First-principles data

Crystal, Case, Theory, Remark, Result
Σ11 (554)/(-1-18)[1-10] asymmetric tilt grain boundary in bcc Mo, -, RPBE, not checked against measurements, "work of separation, W_sep 3.90 J m⁻²"
gaseous Si(vinyl)Cl2, name: dichloro(vinyl)silicon, ωB97M-V//ωB97X-D3(BJ), not checked against measurements, VIE 8.14 eV; AIE 6.98 eV; vertical electron affinity EA_v 1.46 eV; adiabatic EA 2.41 eV; vertical detachment energy (VDE) of the anion 3.20 eV
an isolated pair of neutral Mo and Cd atoms, "lowest electronic state found, the interaction energy over the bare nuclei's repulsion", scalar-relativistic r2SCAN, not checked against measurements, V(r)/[Z₁Z₂e²/(4πε₀r)] at a separation of 0.35 Å 0.0974; V(r)/[Z₁Z₂e²/(4πε₀r)] at a separation of 0.4 Å 0.0765; V(r)/[Z₁Z₂e²/(4πε₀r)] at a separation of 0.45 Å 0.0612; V(r)/[Z₁Z₂e²/(4πε₀r)] at a separation of 0.5 Å 0.0501; V(r)/[Z₁Z₂e²/(4πε₀r)] at a separation of 0.6 Å 0.0345; V(r)/[Z₁Z₂e²/(4πε₀r)] at a separation of 0.7 Å 0.0237
beta-NiAl, Si(Ni) defect, DFT-PBEsol, not checked against measurements, "defect relaxation volume 5.0 Å³; rate of change of formation energy with (001) in-plane biaxial tensile strain -37 meV/%; dE_f/dε (uniaxial stress ∥ [100], tensile ε > 0) -11 meV/%"
Si(001)-(2×1) with all other surface sites capped by H, "reaction Si2H6(g) → SiH3* + SiH3* (dissociative adsorption; SiH3 goes to the Si atom and SiH3 to the Ge atom) at the two atoms of one dimer (bare Si and bare Ge), lateral cell area of 2.36 nm²", transition-state theory on ωB97M-V//r2SCAN+rVV10 with a CCSD(T) cluster correction, r2SCAN+rVV10 missed its lab check on barriers, "lg(k/s⁻¹), adsorbed state → TS, at 800 °C 8.6; lg(k/s⁻¹), adsorbed state → TS, at 1000 °C 9.1"
a-SiO2 (4.1 OH/nm²), "reaction O-H* + B2H6 → O-BH2* + BH3* + H2 (with further changes of bonds), supercell area 1.45 nm², p_gas = 10 Pa", transition-state theory on rev-vdW-DF2//r2SCAN+rVV10, this method missed its lab check on sticking probabilities; one patch of a glass that a learned potential made; other bonds change too; the slab has a lower form, "lg(r_net / s⁻¹) per site, competing pathways excluded, T = 150 °C -6.2; lg(r_net / s⁻¹) per site, competing pathways excluded, T = 250 °C -4.8; lg(r_net / s⁻¹) per site, competing pathways excluded, T = 350 °C -3.9; lg(r_net / s⁻¹) per site, competing pathways excluded, T = 450 °C -3.2"
hydrolysis of the Si-Si bond in Si(SiH3)2(OH)-SiH3 (a cluster model of silicon) in aqueous solution, "1 further explicit water, in pure water, direct path with no adduct", B3LYP-D4/C-PCM, this method missed its lab check, increase in Gibbs energy at 25 °C across the pair of points setting the barrier in ωB97M-V 143.5 kJ mol⁻¹
clean cobalt (0001) surface, "reaction Ru(EtCp)2 → Ru(EtCp)* + EtCp* (Ru(EtCp)2 = bis(ethylcyclopentadienyl)ruthenium) at a full inhibitor layer of (dimethylamino)trimethylsilane (bound by SiMe3(NMe2) → SiC5H14N* + ½ H2; 2.0 per nm²), less one molecule per cell,, supercell area 1.47 nm², p_gas = 10 Pa", transition-state theory on optB88-vdW//r2SCAN+rVV10, "not checked against measurements; from a constrained structure, not a true saddle; the product can fall back, so it assumes a further step that takes 1 s; with estimated vibrations", "lg(r_net / s⁻¹) per site, competing pathways excluded, T = 150 °C -0.1; lg(r_net / s⁻¹) per site, competing pathways excluded, T = 250 °C 1.6; lg(r_net / s⁻¹) per site, competing pathways excluded, T = 350 °C 1.0"